{"compound": "beta-silicon carbide", "system": "scandium-for-carbon substitution, q = +3, Sc displaced from the lattice site on relaxation, similar to a vacancy–interstitial complex", "method": "r²SCAN", "displacement of Sc from the lattice site [Å]": 1.04}